Calculated properties

Task: estimate the r²SCAN+rVV10 with HSE06 band edges result for Fm-3m MgS(100) on Fd-3m C(100).
Answer: valence-band edge of MgS above that of C -2.91 eV and conduction-band edge of MgS above that of C -4.38 eV

Task: estimate the r²SCAN+rVV10 result for a hexagonal GaN(10-10)/hexagonal ZnO(10-10) stack.
Answer: work of separation (WoS) 3.27 J/m^2, closest atomic contact across the interface 1.92 Å and interface dipole (ID) 0.168 eV

Task: estimate the r2SCAN result for cubic MgZr3O in Pm-3m.
Answer: V/N 18.3 Å³ per atom

Q: What does r²SCAN+rVV10 give for an orthorhombic LaRh(010)/cubic BaSnO3(110) stack, fit 2?
A: The closest atomic contact across the interface is 2.15 Å and the interface dipole (ID) is -1.38 eV.